According to SCAN+rVV10, the (1 0 0) surface of SrIr2Si2 (strontium iridium silicide) in P4/nmm (8.3 Å thin film) has a density of states within about 0.2 eV of the Fermi energy of 0.564 states/eV per atom.
When undoped LaGaO3 (orthorhombic perovskite, Pnma) is measured, the band gap is 4.4 eV. According to HSEsol, Mo at the Ga position in rhombohedral LaGaO3 in R-3c (1 of 8 replaced) (remark: doubtful) has a calculated maximum bandgap in the neighbourhood of the Fermi energy of 3.011 eV.
At the r2SCAN level, neutral Ru on the vanadium site (next to 8 V) in V-Ru compound V7Ru in Im-3m (supercell of 32 atoms, under ruthenium-rich conditions) shows a formation energy E_f of -1.64 eV.
At the LDA level, the (100) surface of Ag3AsSe4 in Pmn21 (15.9 Å film) shows a valence band maximum below the vacuum level of 5.25 eV.
At the PBEsol level, HfZrN2 (hafnium zirconium nitride) in Pmmn shows an E_f of -1.87 eV/atom.
According to r2SCAN, a neutral K vacancy (11-fold site) in K7NbAs4 (potassium niobium arsenide) in Pmn21 (24 atoms per supercell) has an average outward relaxation of the first-neighbor shell around the defect of -0.201 Å and a maximum change in position of a host atom of 1.107 Å.
According to WC, the (0 1 0) surface of Sr-Ga-Al compound Sr2Ga2Al in C2/m (4.6 Å thin film) has a WF of 1.67 eV.
According to PBEsol, PtPdTe4 (platinum palladium telluride) in C2/m has an E_f of -0.39 eV/atom.
According to PBEsol, neutral Al on the In site in InAl3PAs3 in P3m1 (32-atom simulation cell, with respect to the elemental phases) has a formation energy E_f of -0.76 eV.
According to AM05, neutral Sb on the In site in InAlPSb in Pmc21 (32-atom simulation cell, with respect to the elemental phases) (remark: doubtful: it includes the strain energy of another functional's geometry) has a formation energy E_f of 1.37 eV.
At the r2SCAN level, the (0 1 0) surface of Sr-Mg-Au compound SrMgAu in Pnma (6.7 Å thin film) shows a density of states within about 0.2 eV of the Fermi energy of 0.642 states/eV per atom.
At the N12 level, the Rh-Co-Pt compound RhCo6Pt in P4/mmm shows a density of states within about 0.4 eV of the Fermi energy of 1.385 states/eV per atom, a spin polarization P close to the Fermi level of -40.92 % and a highest spin moment of any atom of 1.608 μB.
At the LAK level, a neutral Ti vacancy in TiMoN in P4/nmm (24-atom cell) shows a density of states within about 0.4 eV of the Fermi energy of 0.473 states/eV per atom.
According to PBEsol, the Fe-Co compound Fe5Co in P-1 (remark: doubtful: it relaxed to a cell whose proportions differ from the given one's by over 8%) has a magnetization M of 2.26 μB/atom.
According to LDA, Ag substituting for Sn in Sr3Sn2O7 in Cmcm (1 in 8) has a cell spin magnetic moment of 0.974 μB and a highest spin moment of any atom of 0.303 μB.
At the HISS level, the (1 1 0) surface of Ru-Ir compound RuIr3 in P4/mmm (7.6 Å thin film) shows a WF of 5.81 eV.
According to PET-OMat-S (machine-learned potential), the Ti-Co-Ga compound Ti3Co2Ga3 in P-62m has a V/N of 14.5 Å³ per atom.
According to HISS, the Ti-Ta-Al compound Ti5TaAl6 in Cmmm has a density of states within about 0.4 eV of the Fermi energy of 0.454 states/eV per atom.
At the r2SCAN level, P at the N position (site 2 of 4) in In2GaAl3N6 (indium gallium aluminum nitride) in R3 (1 of 24 replaced) shows a calculated maximum bandgap in the neighbourhood of the Fermi energy of 1.610 eV and a calculated E_LUMO − E_HOMO of 1.610 eV.
At the r2SCAN level, the (11-20) surface of RbNbCl6 in R-3m (9.6 Å film) shows a valence band maximum below the vacuum level of 7.69 eV.
At the PBEsol level, neutral Co on the Ac site in Ac2CoSnO6 (actinium cobalt tin oxide) in C2/m (30 atoms per supercell) (remark: not the ground state) shows a cell spin magnetic moment of 13 μB and a highest spin moment of any atom of 2.639 μB.
At the PET-OMat-S (machine-learned potential) level, neutral Rh on the Ni site in La-Rh-Ni-Ga compound LaRhNiGa2 in P4/nmm (30-atom simulation cell, with respect to the elemental phases) shows a formation energy E_f of -0.53 eV.
According to rVV10, the U-Au-Al compound UAu2Al2 in Cmme (remark: not the ground state) has a magnetization M of 0.51 μB/atom.
At the MACE-MPA-0 (machine-learned potential) level, Cu3Sc2InO6 in C2/m shows a polycrystalline transverse sound velocity of 2.705 km/s and a Debye temperature from elastic constants of 380.4 K.
At the r²SCAN+D3(BJ) level, Y4O (yttrium oxide) in Pm-3m shows a density of states within about 0.4 eV of the Fermi energy of 1.156 states/eV per atom.
At the MACE-MPA-0 (machine-learned potential) level, the (10-10) surface of ZrNi2Si (zirconium nickel silicide) in P63/mmc (6.8 Å thin film) shows a specific surface energy of 2.40 J/m2.
According to r2SCAN, a (0001)-oriented slab of Cr3N2 (chromium nitride) (≈7 Å thick, N → P substitution at the outermost N sites) has a density of states within about 0.2 eV of the Fermi energy of 1.096 states/eV per atom.
At the vdW-DF2 level, the (110) surface of Ba2As in Fm-3m (10.9 Å film) shows a density of states within about 0.2 eV of the Fermi energy of 1.185 states/eV per atom.
According to PBEsol, Hf5SnSb2 (hafnium tin antimonide) in I4/mcm has a density of states within about 0.4 eV of the Fermi energy of 0.712 states/eV per atom, a Voigt–Reuss–Hill shear modulus of 53.90 GPa, a polycrystalline Young's modulus (Hill) of 141.8 GPa, an elastic modulus C11 of 231.5 GPa, an elastic modulus C12 of 116.5 GPa and an elastic modulus C13 of 67.79 GPa.
According to r2SCAN, Pb at the Ge position in La10Ge3As3 in P-62m (1 of 6 replaced) has a substitution energy E_sub of 0.38 eV.
At the SCAN+rVV10 level, O substituting for S (next to 1 Nb and 2 Ta) in TaNb2WS8 in Pmm2 (1 in 16) shows a density of states within about 0.4 eV of the Fermi energy of 0.456 states/eV per atom.
According to BEEF-vdW, In at the Si position in HfNi2Si2 (hafnium nickel silicide) in I4/mmm (1 of 10 replaced) has a substitution energy E_sub of 2.66 eV.